When Na$_4$H$_3$F [Pm-3m] is calculated with r2SCAN+D3(BJ), the Debye characteristic temperature from elastic data is 527.0 K.